bare TiN(100), reaction MoO2Cl2 → MoO2Cl* + Cl* at a full inhibitor layer of iodoethane (bound by EtI → C2H5* + I*; 1.7 per nm²), 1.78 nm² cell, gas at 10 Pa by transition-state theory on rev-vdW-DF2//r2SCAN+rVV10 (remark: not checked against measurements; with estimated vibrations) -> Arrhenius activation energy at 400 °C, relative to the adsorbed state 0.55 eV, base-10 logarithm of the unimolecular rate constant from the adsorbed state in s⁻¹ at 400 °C 9.1, base-10 logarithm of the reverse rate coefficient in s⁻¹ at 400 °C 10.4, log10 of the forward turnover frequency in s⁻¹ at 400 °C, neglecting the reverse reaction 4.2
a-HfO₂ (6.7 OH/nm²), reaction [C4H9S]* + Y(MeCp)3 → MeCp* + [C4H9S]Y(MeCp)2 (Y(MeCp)3 = tris(methylcyclopentadienyl)yttrium) at a full inhibitor layer of butanethiol (bound by BuSH + OH* → C4H9S* + H2O; 3.3 per nm²), 1.19 nm² surface unit cell, gas-phase pressure of 10 Pa by transition-state theory on HSE06-D3(BJ)//r2SCAN+rVV10 (remark: not checked against measurements; crowded by its periodic images; from a constrained structure, not a true saddle; one patch of a glass that a learned potential made; with estimated vibrations) -> Arrhenius activation energy at 250 °C, relative to the adsorbed state 1.25 eV, base-10 logarithm of the unimolecular rate constant from the adsorbed state in s⁻¹ at 250 °C -0.9
clean copper (111) surface, reaction Hf(MeCp)2Me2 → C14H19Hf* + H* (by C-H scission; Hf(MeCp)2Me2 = dimethylbis(methylcyclopentadienyl)hafnium), 1.48 nm² surface unit cell, gas-phase pressure of 10 Pa by transition-state theory on rev-vdW-DF2//r2SCAN+rVV10 (remark: this method missed its lab check on sticking probabilities) -> Arrhenius activation energy at 250 °C, relative to the adsorbed state 1.24 eV, base-10 logarithm of the unimolecular rate constant from the adsorbed state in s⁻¹ at 250 °C 0.8, base-10 logarithm of the reverse rate coefficient in s⁻¹ at 250 °C 6.2, log10 of the reaction probability per surface collision at 250 °C -8.7
clean tungsten (110) surface, reaction C6H6N* + NH3 → aniline + NH2* at a full inhibitor layer of aniline (bound by aniline → C6H6N* + ½ H2; 2.7 per nm²), 1.48 nm² surface unit cell, gas-phase pressure of 10 Pa by transition-state theory on rev-vdW-DF2//r2SCAN+rVV10 (remark: r2SCAN+rVV10 missed its lab check on layers' densities and losses; includes a rearrangement of the surface) -> Arrhenius activation energy at 250 °C, relative to the adsorbed state 0.59 eV, base-10 logarithm of the unimolecular rate constant from the adsorbed state in s⁻¹ at 250 °C 7.0
clean ruthenium (0001) surface, reaction Ru(EtCp)2 → C14H17Ru* + H* (by C-H scission; Ru(EtCp)2 = bis(ethylcyclopentadienyl)ruthenium) at a full inhibitor layer of 1-octanethiol (bound by OctSH → C8H17S* + ½ H2; 5.7 per nm²), less one molecule per cell,, 1.57 nm² surface unit cell, gas-phase pressure of 10 Pa by transition-state theory on rev-vdW-DF2//r2SCAN+rVV10 (remark: not checked against measurements; an unconfirmed saddle; the reference layer relaxed to a lower form; with estimated vibrations) -> Arrhenius activation energy at 250 °C, relative to the adsorbed state 1.62 eV, base-10 logarithm of the unimolecular rate constant from the adsorbed state in s⁻¹ at 250 °C -2.8, base-10 logarithm of the reverse rate coefficient in s⁻¹ at 250 °C 8.6, log10 of the reaction probability per surface collision at 250 °C -17.4
amorphous SiO2 with 4.1 OH per nm², carrying the product of O-H* + Mo(MeCp)(CO)2(NO) → O-Mo(CO)2(NO)* + MeCpH, reaction Mo(CO)2(NO)* + H2 → Mo(CO)(NO)(H2)* + CO, 1.45 nm² surface unit cell, gas-phase pressure of 10 Pa by transition-state theory on r2SCAN+rVV10 (remark: not checked against measurements; one patch of a glass that a learned potential made; the saddle may be that of another motion; the slab has a lower form) -> Arrhenius activation energy at 250 °C, relative to the adsorbed state 1.60 eV, log10 of the first-order pre-exponential factor for reaction of the adsorbed species in s⁻¹ at 250 °C 13.2, base-10 logarithm of the unimolecular rate constant from the adsorbed state in s⁻¹ at 250 °C -2.2, base-10 logarithm of the reverse rate coefficient in s⁻¹ at 250 °C 11.5, log10 of the reaction probability per surface collision at 250 °C -15.1